Within r²SCAN, Ni on Sc's site in cubic Sc2O3 (space group Ia-3) (on the 8a site with 6 O neighbours at a mean 2.12 Å) is found to have a Bader charge on Ni for defect charge state q = +1 of 1.57 e, a Bader charge on Ni for defect charge state q = 0 of 1.46 e, a Bader charge on Ni for defect charge state q = -1 of 1.30 e and a Bader charge on Ni for defect charge state q = -3 of 0.25 e. Within r2SCAN+rVV10, interstitial Ni in orthorhombic Sb2Se3 (space group Pnma) is found to have a Bader charge on Ni for defect charge state q = +2 of 0.34 e, a Bader charge on Ni for defect charge state q = +1 of 0.31 e and a Bader charge on Ni for defect charge state q = 0 of 0.14 e.